First-principles data

We ran DFT-LDA on an antiparallel bilayer of H-WTe2 on SnS2 midway between AbC AcA and AbC BaB stacking (sites labeled bottom to top, uppercase for anions and lowercase for cations, strained to the same lattice parameter) (remark: not checked against measurements; rough, as the gap is nearly or fully closed) and found that its energy relative to AbC AcA stacking is 44.31 meV per unit cell, its interlayer separation measured between the facing planes of atoms is 3.203 Å and its dipole potential step (upper vacuum relative to lower vacuum) is 264.9 mV.